Calculated properties

Sn12Ge4O31S in #42; HSE06; net spin moment 0.0 μB/atom